Crystal, Case, Functional, Remark, Result
"In-Ga-Zn oxide (amorphous, 5:1:6 metal atomic ratio)", "In atom (neighbours O at 2.03, 2.07, 2.09 and 2.10 Å; nearest metal Zn at 3.23 Å; 2.64 Å from the defect) at interstitial H (charge +1; as a hydroxyl; nearest metals Zn at 2.5 Å, Zn at 2.6 Å, In at 2.6 Å, In at 2.6 Å and In at 2.8 Å)", HSE06 on r2SCAN geometries, "such values missed their lab check, which had only other elements; a learned potential made the glass", ¹¹⁵In NMR quadrupolar coupling parameter C_Q -151 MHz; quadrupolar asymmetry parameter η_Q 0.64
thermal atomic layer deposition of NiSi on Ni/Si-terminated NiSi(111) using Ni(Me-amd)2 followed by SiH₃N(CH₃)₂, "doses: 10 Pa for 2 s then 100 Pa for 10 s, with 5 s purges, Me-amd: N,N'-dimethylacetamidinate", a mean-field microkinetic model on r2SCAN+rVV10//rev-vdW-DF2 (worse than guessing on published processes), "this model missed its lab check; growth from the precursor alone may be false; the precursor already loosens a ligand as it lands; the model has no sink for the precursor's carbon, so any that stays limits growth; saturation is unsure, as dense layers rebuild the surface; no growth of NiSi, with solid C favoured; that may be false, as this functional puts deposition too far uphill; the precursor alone deposits more if its residues can form a compound; not yet steady; a gap in growth may be false, as a full layer can jam in the model", net Ni growth per cycle at 400 °C 0.0056 atoms/nm²; net Si growth per cycle at 400 °C 0.011 atoms/nm²
amorphous In-Ga-Zn oxide (In:Ga:Zn = 1:1:4), "Zn atom (bonded to 4 O at 1.96 to 2.01 Å), defect-free, quenched sample 2", HSE06 on r2SCAN geometries, "such values missed their lab check; a learned potential made the glass; the sign means little, as η is near 1", ⁶⁷Zn quadrupole coupling C_Q (eQV_zz/h) 13.1 MHz
gas-phase reaction BMe2(O2CH) → BMe2 + O2CH, -, r2SCAN-D4//PBE0-D3(BJ), not checked against measurements, BDE_298 500.0 kJ mol⁻¹